Formula & System & Functional & Remark & Result \\
\hline
missing O atom near the interface of amorphous Al$_2$O$_3$ with amorphous InGaZnO$_4$ & a-InGaZnO$_4$ side, 6.6 Å from interface 2, local coordination 2 Ga + 1 In + 1 Zn & HSE06 hybrid DFT & one site in one model; a metastable level; the glass itself may hold the carrier; includes a wider rearrangement of the stack; not converged with the cell's size; this method missed its lab check; includes rebonding & vertical charge transition level above the VBM of amorphous InGaZnO$_4$ (charge +1 → 0) 3.09 eV; relaxation energy after the vertical transition from charge +1 to 0 0.83 eV; vertical charge transition level above the VBM of amorphous InGaZnO$_4$ (charge 0 → +1) 1.06 eV; relaxation energy after the vertical transition from charge 0 to +1 1.19 eV; configuration coordinate displacement ΔQ for the +1/0 transition 9.2 amu^½ Å \\
missing O atom near the interface of amorphous SiO$_2$ with amorphous InGaZnO$_4$ & 4.1 Å from interface 1 in a-SiO$_2$, coordinated by 2 Si & HSE06 hybrid DFT & one site in one model; one charge is only metastable; not converged with the cell's size; this method missed its lab check; includes rebonding & vertical charge transition level above the VBM of amorphous InGaZnO$_4$ (charge +1 → +2) 0.42 eV; relaxation energy after the vertical transition from charge +1 to +2 2.92 eV; configuration coordinate displacement ΔQ for the +2/+1 transition 8.7 amu^½ Å \\